Computed values

Calculations on B-precovered Mo(110) (23.2 B per nm²) with adsorbed BCl2 (1.12 nm² cell) with RPBE//rev-vdW-DF2 (remark: the same calculation in rev-vdW-DF2 missed its lab check on clean surfaces) yield a formation energy taking HCl(g), BH3(g) and H2(g) as reference states of -1.93 eV.